Simulation summary

Formula; Functional; Remark; Harmonic vibrational heat capacity per unit mass at 500 K [J g⁻¹ K⁻¹]; Harmonic vibrational heat capacity per unit mass at 600 K [J g⁻¹ K⁻¹]
amorphous Sb50Ga13Ge7S30; r2SCAN+rVV10; "a learned potential made the glass; the alloy has partly unmixed"; 0.288; 0.290
non-crystalline Si₀.₈₇Al₀.₁₃O₀.₁₈N₁.₁₇; r2SCAN+rVV10; a learned potential made the glass; 0.960; 1.03